DFT results

At the GGA-PBEsol level, MoV (Fd-3m, no. 227) shows a density of states within about 0.2 eV of the Fermi level of 0.792 states/eV per atom, a mean Fermi velocity of 5.605 10⁵ m/s, a Drude plasma energy (mean over directions) of 7.388 eV and a resistivity times mean free path, ρλ (mean over directions) of 6.312 10⁻¹⁶ Ω m².
According to r²SCAN, Al2MoHf3 (P-3m1, no. 164) has a volume of 18.5 Å³ per atom.
According to HSE06, GaIrTiMg (F-43m, no. 216) (+2% uniaxial strain along [111]) has a computed smallest direct gap of 1.699 eV, an energy relative to the unstrained cell of 4.777 meV/atom and a uniaxial stress, positive in tension of 5.128 GPa.
According to HSE06+D3(BJ), ZrHfSe2Te2 (C2/m, no. 12) (-2.4% biaxial strain in the (100) plane, other dimensions held) has a density of states within about 0.2 eV of the Fermi level of 0.127 states/eV per atom, an energy relative to the unstrained cell of 11.51 meV/atom and a mean in-plane stress, positive in tension of -2.940 GPa.